Computed values

| crystal | case | functional | remark | result |
|---|---|---|---|---|
| Ge (Fd-3m) doped with 1.56 at.% substitutional Cd (6.8×10²⁰ cm⁻³) | periodic array of neutral dopants, at the undoped r2SCAN lattice, conduction band edge taken at L | r2SCAN | not checked against measurements | change from spin-orbit coupling in the Fermi level's depth in the band (undoped host with as many holes in rigid bands) 0.092 eV |
| BP (F-43m) with Si on 1.56% of the P sites (6.7×10²⁰ cm⁻³) | periodic array of neutral dopants, at the undoped r2SCAN lattice | r2SCAN | not checked against measurements | change from spin-orbit coupling in the Fermi level's depth in the band (undoped host with as many holes in rigid bands) 0.013 eV |
| 3C-SiC:B (F-43m, 1.56% of Si sites, [B] = 7.6×10²⁰ cm⁻³) | regularly spaced neutral dopants, constrained to the pristine r2SCAN cell | r2SCAN | not checked against measurements | change from spin-orbit coupling in the Fermi level's depth in the band (undoped host with as many holes in rigid bands) 0.005 eV |
| Mo_Zn-doped MgZnO2 (Pmc21) at 6.25% site fraction, 1.3×10²¹ Mo/cm³ | ordered alloy, periodic array of neutral dopants, at the undoped r2SCAN lattice, site symmetry 1 | r2SCAN | not checked against measurements; another form is close in energy, and other methods may prefer it; dopant states pin the Fermi level, so the carrier count is an estimate | change from spin-orbit coupling in the Fermi level's depth in the band (undoped host with as many electrons in rigid bands) 0.000 eV |
| MoTe2 (2H polytype, P63/mmc) containing 4.1×10²⁰ V atoms per cm³ on 3.12% of its Mo lattice sites | charge-neutral periodic doped supercell of the layered bulk, at the pristine r2SCAN+rVV10 lattice parameters | r²SCAN on r²SCAN+rVV10 geometries | not checked against measurements | change from spin-orbit coupling in the Fermi level's depth in the band (undoped host with as many holes in rigid bands) -0.017 eV |